{"compound": "orthorhombic Sr2PbO4 (strontium orthoplumbate)", "space_group": "Pbam", "method": "r2SCAN, quasi-harmonic to first order", "mean linear thermal expansion coefficient at room temperature from r2SCAN [ppm/°C]": 11.3, "r²SCAN mean coefficient of linear thermal expansion (CLTE) between 300 and 1000 K [ppm/°C]": 12.5, "thermodynamic Gruneisen parameter γth at room temperature from the r2SCAN meta-GGA": 1.52, "thermal pressure coefficient αK_T at room temperature calculated with r²SCAN [MPa/K]": 3.44}